DFT results

formula & symmetry & case & functional & remark & bulk modulus K [GPa] \\
\hline
Hf$_3$Pt & Cmcm & - & PET-OMat-S (machine-learned potential) & - & 127 \\
Cd2SnHg3Te6 & Cm & - & PET-OMAD-S (machine-learned potential) & - & 49 \\
AlAsP$_2$Sb$_2$ & I4/mmm & - & BEEF-vdW & - & 73 \\
ScAl6BN8 & P3m1 & - & DFT-PBEsol & - & 198 \\
As$_4$Hf$_3$ & C2/m & - & PET-MAD-S 1.6 (machine-learned potential) & - & 86 \\
AlV$_3$ & P4/mmm & - & DFT-PBEsol & - & 167 \\
AlHfPd$_6$ & Cmmm & atomic ordering with Cmmm symmetry & PET-MAD-S 1.6 (machine-learned potential) & - & 157 \\
Fe$_2$Mn & Immm & - & DFT-PBEsol & not the ground state; doubtful & 194 \\
MnNi$_6$Pd$_5$ & Pmm2 & - & MACE-MPA-0 (machine-learned potential) & - & 165 \\
Ba$_6$HgMg & I4/mmm & - & DFT-HSE06 & - & 11 \\
Ti3Mo & Cmcm & - & PET-MAD-S 1.6 (machine-learned potential) & doubtful: it relaxed to a cell whose proportions differ from the given one's by over 8% & 125 \\
LuCu₃P₂ (lutetium copper phosphide) & P3̄m1 & - & DFT-HSE06 & - & 115 \\
Sc4IrCoNi2 & R-3m & - & MACE-MPA-0 (machine-learned potential) & - & 127 \\
PtGe2 & Pnnm & - & DFT-PBEsol & - & 133 \\
InSeTl & C2/m & - & PET-OMAD-S (machine-learned potential) & - & 26 \\
Co$_2$Fe$_9$Mn & P4/mmm & - & DFT-r2SCAN & - & 177 \\
Al$_2$K$_2$O$_2$STe & Pmm2 & - & SevenNet-0 (machine-learned potential) & - & 38 \\
Cu$_5$NiPt$_4$ & P4/mmm & - & PET-OMat-S (machine-learned potential) & - & 182 \\
FeCoNi6 & Pmm2 & - & MACE-MPA-0 (machine-learned potential) & - & 210 \\
CsRbO8BrCl & R3m & - & MACE-MPA-0+D3(BJ) (machine-learned potential) & - & 15 \\
CdS$_2$SeZn$_2$ & R3m & - & Stillinger-Weber (force field) & - & 78 \\
MgO$_8$P$_2$Ti & C2/m & - & MACE-MPA-0 (machine-learned potential) & - & 74 \\
FePt$_5$ & Cmmm & - & EAM (force field) & - & 282 \\
AuHgY$_4$ & P4/mmm & - & DFT-PBEsol & - & 58 \\